First-principles data

formula & symmetry & system & method & remark & result \\
\hline
Bi5SbSe3Te6 & Cm & sheet, 1 layer & DFT-LDA & - & computed smallest direct gap 1.047 eV \\
ScCoGe & P-62m, No. 189 & - & GGA-PBEsol & - & lattice constant a 6.365 Å; lattice constant c 3.777 Å; density 6.636 g/cm³; mean distance to the nearest neighbour 2.518 Å; shortest distance between two atoms 2.409 Å \\
Al₂B₃N₅ & Imm2, No. 44 & Ge incorporated on the B sublattice (site 2 of 2), 1-in-15 replacement & HSE & - & computed widest gap near the Fermi level 4.129 eV; computed gap between filled and empty levels 0.000 eV \\
Pt₅AlSi & P4/mmm, No. 123 & neutral missing Si atom, periodic cell with 28 atoms & HSE & - & density of states within about 0.4 eV of the Fermi level 0.479 states/eV per atom \\
NiCl₂ & P6₃mc, No. 186 & 2D sheet, 1L & TASK & - & electron affinity 5.0 eV \\
Ni6Zn2Ge & P-62m & - & GGA-PBEsol & - & lowest optical phonon at the zone centre (negative if imaginary) 52.24 cm⁻¹ \\
(010)-oriented Bi₃AsSe₃ surface & P2₁/m, No. 11 & film thickness 4.2 Å & GGA-PBEsol & - & electron affinity 4.3 eV \\
HfTaSnSe₆ & Cm, No. 8 & neutral missing Se atom (next to 2 Hf and 1 Ta), periodic cell with 27 atoms & rVV10 & - & mean outward shift of the defect site's first shell of neighbours 0.343 Å; largest shift of a host atom 0.375 Å \\
(001)-oriented Mg₅In₂Sn₂ surface & C2/m, No. 12 & film thickness 18.5 Å & r²SCAN & - & work function 3.7 eV \\
KMnCO₃F & P-6c2, No. 188 & neutral missing O atom, 42-atom simulation cell, with respect to the elemental phases & r2SCAN+rVV10 & not the ground state & formation energy 4.6 eV \\
V₂RhPt & Cmmm, No. 65 & neutral Pt-on-Rh antisite, 32-atom simulation cell, with respect to the elemental phases & r2SCAN+SOC & - & formation energy -0.5 eV \\
Zr₂Ta₂MoC₅ & Imm2, No. 44 & Se incorporated on the C sublattice (site 2 of 5), 1-in-15 replacement & PET-MAD-S 1.6 (machine-learned potential) & - & substitution energy 0.8 eV \\
U₂Cu₂As₃O & P4/nmm, No. 129 & - & HSE & - & largest spin moment on one atom 2.019 μB \\
FeNiAs & P-62m, No. 189 & Co incorporated on the Ni sublattice, 1-in-9 replacement & GGA-PBEsol & not the ground state & lattice constant a 5.941 Å; lattice constant c 3.502 Å; mean distance from the doped site to its 4 nearest neighbours 2.257 Å; change in volume per atom 0.099 % \\
Zr₃NbCo₈ & R3m, No. 160 & Ta incorporated on the Zr sublattice (next to 12 Co, 1 Nb and 3 Zr), doped with 16.7% tantalum & HSE12 & doubtful: this method may have relaxed the cell to another structure than the given one & density of states within about 0.4 eV of the Fermi level 0.621 states/eV per atom \\
CdZnHg₂STe₃ & Amm2, No. 38 & - & HSE & - & electron effective mass 0.07 electron masses \\
W₂Mo₅C₇ & P-6m2, No. 187 & - & r²SCAN & - & density of states within about 0.4 eV of the Fermi level 0.196 states/eV per atom \\
SrMgBiI & R-3m, No. 166 & - & SCAN & - & hole mass (harmonic mean over directions) 0.312 m_e \\
NpPd₅Al₂ & Fmmm, No. 69 & neutral missing Pd atom (12-fold site), 32-atom simulation cell, with respect to the elemental phases & PET-OMat-S (machine-learned potential) & - & formation energy 1.7 eV \\
(11-20)-oriented LiRuO₃ surface & R-3c, No. 167 & film thickness 7.6 Å & r²SCAN & - & density of states within about 0.2 eV of the Fermi level 0.475 states/eV per atom \\
Hf₂Sn₃S₁₀ & P-3m1, No. 164 & neutral missing S atom (site 5 of 5), 45-atom simulation cell, with respect to the elemental phases & r2SCAN+D3(BJ) & - & formation energy 2.0 eV \\
W3MoSi2C6 & P3m1 & neutral W vacancy (site 2 of 3), 48-atom cell, from the pure elements & r²SCAN & - & formation energy 2.1 eV \\
(11-20)-oriented AuCrTe₂ surface & R-3m, No. 166 & film thickness 3.9 Å & HSE12s & - & magnetic moment 0.8 μB per atom \\
(001)-oriented PdHg surface & P2₁3, No. 198 & film thickness 7.8 Å & r2SCAN+D3(BJ)-ATM+SOC & doubtful: it includes the strain energy of another functional's geometry & surface energy 1.0 J/m² \\
Pt₅Zn & P4/mmm, No. 123 & Ga incorporated on the Pt sublattice (site 2 of 3), 1-in-20 replacement & r²SCAN & - & lattice constant a 2.759 Å; lattice constant c 11.79 Å; mean distance from the doped site to its 12 nearest neighbours 2.779 Å; change in volume per atom 0.222 % \\
Na4UO5 & I4/m & (001) surface, 6.9 Å film & HSE & - & surface energy 0.5 J/m² \\
Ca₂LaInSe₄ & P2/m, No. 10 & - & WC & - & formation energy -1.7 eV per atom \\
Ba₃Hg₁₀In & C2/m, No. 12 & Sn incorporated on the Hg sublattice (10-fold site), 1-in-20 replacement & r²SCAN & - & lattice constant a 16.09 Å; lattice constant b 10.11 Å; lattice constant c 5.244 Å; mean distance from the doped site to its 10 nearest neighbours 3.358 Å; change in volume per atom 0.161 % \\
trirutile-type MgBi₂O₆ & - & Hf incorporated on the Bi sublattice, 1-in-8 replacement & GGA-PBEsol & - & computed gap between filled and empty levels 0.000 eV \\
CuBiHfS₄ & Imma, No. 74 & Ta incorporated on the Hf sublattice, 1-in-4 replacement & GGA-PBEsol & doubtful & net spin moment of the cell 0.103 μB; largest spin moment on one atom 0.044 μB \\
(100)-oriented D023 MgAg₃ surface & I4/mmm, No. 139 & film thickness 8.1 Å & HSE & - & computed band gap 0.0 eV \\
Tl2ZrBr6 & C2/m & (001) surface, 12.2 Å film & HSE12 & doubtful: it includes the strain energy of another functional's geometry & surface energy 0.0 J/m² \\